compound & symmetry & system & lab value & theory & calculated electronic band gap [eV] \\
\hline
InAg2AsSe4 & #82 & same cell size and shape as Ag2InAsTe4 & - & PBE0 & 1.92 \\
ZrPbO3 & #38 & +4.5% shear, axes [100] and [010] & - & GW (G₀W₀@HSE06) & 3.96 \\
Kr & #194 & pressurized to 8 GPa & Kr (solid, Fm-3m) at ambient pressure: band gap = 11.6 eV (single crystal) & rev-vdW-DF2 & 7.69 \\
PbCd5S5Te & #156 & - & - & HSE & 0.93 \\
MgZn3S3Te & P3m1 & - & - & DFT-LDA & 0.39 \\
V6PtAl & Pm-3 & - & - & HSE & 0.00 \\
Au5Ag5Pt2 & #47 & uniaxially strained by +2% along [010] & - & GGA-PBEsol & 0.00 \\
Zr2Cu4Te5S & #8 & (001)-plane biaxial strain: +3% & - & GW (G₀W₀@r2SCAN) & 0.73 \\
C9F5N & #2 & - & - & HSE06+D3 & 3.66 \\
CuNa2F4 & #14 & (010)-plane biaxial strain: +2.4% & - & HSE & 4.89 \\
Ba2AlNbO6 & Fm-3m & - & - & DD-r2SCANH & 5.21 \\
ZrW3S7Te & #156 & - & - & revTPSS & 0.00 \\
AgZnTe2 & Aem2 & - & - & BEEF-vdW & 0.00 \\
Hf2NiAl3 & R-3m & - & - & WC & 0.00 \\
Ti4SrBa5O14 & #38 & uniaxially strained by +0.5% along [001] & - & HLE16 & 1.83 \\
trirutile-type TiLi2F6 & - & pressurized to 9 GPa & - & M08-HX & 10.86 \\